Simulation summary

reaction WOCl4(g) + 3 SiH3N(CH3)2(g) → WSi2(s) + SiCl4(g) + 2 CH3NCH2(g) + HCN(g) + CO(g) + 8 H2(g) by CCSD(T) with measured sublimation enthalpies and rev-vdW-DF2's formation energy of the solid → ΔH<sub>rxn</sub>(298 K) 1.89 eV